bare Ge(100), with buckled dimers (p(2×2)), surface Ge atom (bonded to 3 Ge, and to C of the adsorbate; 0.4 Å below the adsorbate-free surface's top heavy atom) beside reacted InMe3 (split into C2H6In (on Ge) and CH3 (on Ge)), coverage 0.78 per nm²
functional: r2SCAN ΔSCF on r2SCAN+rVV10 geometries
remark: its lab check passed, but had no case like this; a 3p hole stands in for the 3d one; other products may be lower
germanium 3d5/2 ionisation energy referred to the adsorbate-free surface's vacuum level after calibration against a single measured line: 33.75 eV
Ge 3d5/2 core-level shift with respect to the substrate line: -0.05 eV
Ge 3d5/2 CLS in the initial-state approximation, relative to the substrate peak: -0.18 eV
core-hole screening contribution to the Ge 3d5/2 BE shift relative to the substrate signal: 0.13 eV